Simulation summary

36H-SiC [P3m1, No. 156] / r2SCAN+rVV10 with independent particles and HSE06's gap / absorption coefficient at 589 nm 0.00 per μm
monoclinic TaTh₂AlO₈ [P2, No. 3] / an independent-particle absorption spectrum (r2SCAN, shifted to HSE06's gap) / absorption coefficient at 589 nm 0.00 per μm / birefringence value (Δn) at λ = 589 nm 0.055 / theoretical absorption onset relative to the band gap 0.09 eV
Ge9N8Se2S4 [Pma2] / r2SCAN with independent particles and HSE06's gap / absorption coefficient at 589 nm 0.00 per μm
monoclinic NbOBr₂ [P2, No. 3], gap: HSE06, wavelength: 589, thickness: 500 / r2SCAN with independent particles and HSE06's gap / absorption coefficient at 589 nm 0.72 per μm / photovoltaic efficiency limit for an absorber thickness of 500 nm 10.1 % / ε∞ (IPA) 5.15
LaNbN2S [P4mm], gap: HSE06, wavelength: 589, thickness: 500 / an independent-particle absorption spectrum (PBE, shifted to HSE06's gap) (remark: on HSE06's gap) / absorption coefficient at 589 nm 7.65 per μm / photovoltaic efficiency limit for an absorber thickness of 500 nm 23.3 %